trigonal Nb1 S2 Se2 W1 [P3m1, No. 156], -1.6% (0001) biaxial strain
functional: PBE+D3(BJ)
density of states within about 0.2 eV of the Fermi level: 0.455 states/eV per atom
energy relative to the unstrained cell: 7.862 meV/atom
mean in-plane stress, positive in tension: -4.038 GPa

rhombohedral I2 P5 [R-3m, No. 166]
functional: PBE+D3(BJ)
density of states within about 0.2 eV of the Fermi level: 0.333 states/eV per atom

hexagonal Cu2 Se1 Te1 [P-6m2, No. 187], -2% (0001) biaxial strain
functional: GGA-PBE
density of states within about 0.2 eV of the Fermi level: 0.579 states/eV per atom
energy relative to the unstrained cell: 4.460 meV/atom
mean in-plane stress, positive in tension: -1.684 GPa

cubic Ag1 Tl4 [Im-3m, No. 229], 2 GPa
functional: GGA-PBE
remark: doubtful
density of states within about 0.2 eV of the Fermi level: 0.432 states/eV per atom

cubic Nd1 O1 [Fm-3m, No. 225]
functional: GGA-PBEsol
remark: doubtful
density of states within about 0.2 eV of the Fermi level: 2.951 states/eV per atom
spin polarisation near the Fermi level: 90.84 %

VN [P63/mmc], started as NiAs type
functional: GGA-PBE
density of states within about 0.2 eV of the Fermi level: 0.497 states/eV per atom
mean Fermi velocity: 2.720 10⁵ m/s
energy relative to the P63/mmc structure: 39.46 meV/atom

hexagonal Al1 Na1 Pt3 [P6/mmm, No. 191]
functional: WC
density of states within about 0.2 eV of the Fermi level: 0.345 states/eV per atom

rock-salt LaP [Fm-3m]
functional: PW91
remark: doubtful
density of states within about 0.2 eV of the Fermi level: 0.095 states/eV per atom